| formula | symmetry | system | theory | remark | specific surface energy [J/m2] | experiment |
|---|---|---|---|---|---|---|
| SiGeO<sub>4</sub> (100) surface | Cmmm | 9.2 Å thick | rigid-ion Morse (force field) | - | 2.07 | - |
| PtPdGe<sub>2</sub> (100) surface | Pmn2<sub>1</sub> | 7.3 Å thick | PBE | doubtful: it includes the strain energy of another functional's geometry | 1.12 | - |
| KMgAs (11-20) surface | P6<sub>3</sub>mc | 8.9 Å thick | PET-OMat-S (machine-learned potential) | - | 0.28 | - |
| TiTaGe<sub>2</sub> (010) surface | Amm2 | 8.9 Å thick | LDA | - | 1.94 | - |
| HfTiSi<sub>2</sub> (100) surface | Pmn2<sub>1</sub> | 3.7 Å thick | PBEsol | - | 2.17 | - |
| Cd<sub>3</sub>SeTe<sub>2</sub> (010) surface | Imm2 | 20.2 Å thick | bond-order (force field) | - | 0.59 | - |
| orthorhombic NiGe | Pnma | (001) surface, 11.5 Å film | RPBE | - | 1.33 | - |
| MgZn<sub>3</sub>O<sub>4</sub> (11-20) surface | R3m | 8.1 Å thick | PBEsol | - | 1.13 | - |
| CdZn<sub>4</sub>Se<sub>5</sub> (100) surface | I-4m2 | 8.1 Å thick | PBEsol | - | 0.38 | - |
| MgZnO<sub>2</sub> (10-10) surface | R-3m | 4.3 Å thick | SevenNet-l3i5 (machine-learned potential) | - | 1.65 | - |
| PbSiGe<sub>2</sub> (100) surface | Pmn2<sub>1</sub> | 10.5 Å thick | PET-OMAD-S (machine-learned potential) | - | 0.80 | - |
| rutile-type silicon(IV) oxide (100) surface | - | 10.5 Å thick | AM05 | doubtful: it includes the strain energy of another functional's geometry | 1.39 | SiO2 (amorphous, fused silica): mean surface energy 0.3 J/m² (approximate, solid-vapour) |
| Mo<sub>6</sub>C<sub>5</sub> (110) surface | C2/m | 8.9 Å thick | PBE | - | 1.80 | - |
| GaAlNP | P3m1 | (11-20) surface, 7.0 Å film | PBEsol | - | 0.46 | - |
| NiCu2 | Immm | (110) surface, 10.2 Å film | PBE | doubtful: it includes the strain energy of another functional's geometry | 1.47 | - |
| ZrCuSiP (100) surface | P4/nmm | 5.3 Å thick | PBEsol | - | 2.10 | - |
| VMoCo<sub>2</sub>Si<sub>2</sub> (100) surface | Pmn2<sub>1</sub> | 7.1 Å thick | PET-OMat-S (machine-learned potential) | - | 2.89 | - |
| rock salt hafnium(III) nitride (110) surface | - | 9.6 Å thick | PBEsol | - | 2.98 | - |
| CdHgS<sub>2</sub> (110) surface | Pmn2<sub>1</sub> | 14.6 Å thick | PBE+D3(BJ) | doubtful: it includes the strain energy of another functional's geometry | 0.40 | - |
| alpha-strontium disilicide (001) surface | - | 6.5 Å thick | SevenNet-0 (machine-learned potential) | - | 0.50 | - |
| titanium monosilicide (010) surface | Cmmm | 10.5 Å thick | r2SCAN | - | 1.23 | - |
| Cu<sub>2</sub>SnBi (11-20) surface | P-6m2 | 6.4 Å thick | PBE+D3 | doubtful: it includes the strain energy of another functional's geometry | 1.00 | - |
| WC-type molybdenum mononitride (11-20) surface | - | 7.2 Å thick | PBE | - | 1.92 | - |
| InGaAl3As5 | Imm2 | (100) surface, 8.1 Å film | PBE+D3(BJ) | doubtful: it includes the strain energy of another functional's geometry | 0.85 | - |